First-principles data

Calculations on RbZn2P3O10 (C2/c, #15) with r²SCAN yield a m* of holes at 5° from the c-axis of 17 m_0.
With r2SCAN+rVV10, we obtain for Rb3SrCd2Cl9 (P-3m1, #164) an effective hole mass parallel to the ab plane of 1.1 m_0 and a mh* (∥ c) of 1.7 m_0.
Calculations on C20H16N2 (P21, #4) with r2SCAN+rVV10 yield an effective mass of holes in the b direction of 2.4 m_0 and a hole effective mass at 2° from the a axis of 28 m_0.
With r2SCAN+rVV10, we obtain for LiTlAl2Br8 (P-3, #147) an effective hole mass parallel to the ab plane of 8.5 m_0 and a mh* (∥ c) of 3.5 m_0.
Calculations on calcium nitride (Pbcn, #60) with r²SCAN yield an effective hole mass parallel to a of 3.5 m_0, a mh* (∥ c) of 4.9 m_0 and an effective mass of holes in the b direction of 7.2 m_0.
Calculations on osmium trioxide difluoride (P21/c, #14) with r2SCAN+rVV10 yield an effective mass of holes in the b direction of 7.1 m_0, a hole mass along an axis tilted 17° from [10−1] of 8.7 m_0 and a hole mass along an axis tilted 26° from [101] of 16 m_0.
Calculations on Bi6AmO12 (R-3) with r²SCAN yield an effective hole mass parallel to the ab plane of 2.1 m_0 and a mh* (∥ c) of 3.2 m_0.
With r2SCAN+rVV10, we obtain for 2H-vanadium disulfide an effective hole mass parallel to the ab plane of 1.5 m_0 and a mh* (∥ c) of 0.78 m_0.
Calculations on AuSnAsTe3 (P21/m, #11) with r2SCAN+rVV10 yield an effective mass of holes in the b direction of 0.14 m_0, a hole mass along an axis tilted 12° from [101] of 0.63 m_0 and a hole mass along an axis tilted 2° from [10−1] of 1.1 m_0.
Calculations on KPt3AlO8 (Cm, #8) with r²SCAN yield a hole effective mass at 17° from the normal to the bc plane of 1.9 m_0, an effective mass of holes in the b direction of 4.6 m_0 and a m* of holes at 17° from the c-axis of 5.7 m_0.
With r2SCAN+rVV10, we obtain for PbEu2I6 (R-3m, #166) an effective hole mass parallel to the ab plane of 12 m_0.
With r2SCAN+U, we obtain for Fe6O7F5 (Pm, #6) a hole effective mass along [101] of 0.78 m_0, an effective mass of holes in the b direction of 2.3 m_0 and a hole effective mass along [10−1] of 13 m_0.